First-principles data

| Crystal | Symmetry | Case | Theory | Remark | Isotropic hyperfine parameter a(⁶⁹Ga) [MHz] | Ga-69 dipolar hyperfine constant A_dip (A∥ = A_iso + 2A_dip) [MHz] |
|---|---|---|---|---|---|---|
| β-gallium sesquioxide | C2/m | Ge_{Ga}-Be_{Ga} pair, charge +1, spin 1/2, on the Ga site with 4 O at a mean 1.84 Å and the Ga site with 4 O at a mean 1.84 Å, about C1 symmetry, nucleus: Ga with 6 O at 1.91 to 2.12 Å, 2.12 Å from the atom with the most spin | r2SCAN on HSE06 geometries | the isotropic part lacks core polarization; in a test radical the isotropic part was over 25% off the all-electron value | -44.3 | -1.03 |
| wurtzite GaN | P63mc | F on N's site next to In on Ga's site, charge +1, spin 1/2, about Cs symmetry, nucleus: Ga with 3 N at 1.90 to 1.91 Å and 1 F at 2.10 Å, 3.33 Å from the atom with the most spin, mean of 2 alike | PBEsol on HSE06 geometries | this charge is never the stable one; the isotropic part lacks core polarization | 69.4 | 11.3 |